Calculated properties

MoCl5 adsorbed on W(110), with half a layer of O in threefold hollows (2×1), coverage 0.88 per nm², intact; r²SCAN+rVV10 (remark: at best metastable, as a reacted form is lower in r2SCAN+rVV10); d_min(Cl_ads-W_surf): 2.52 Å; maximum change in Mo–Cl bond length upon adsorption: 0.364 Å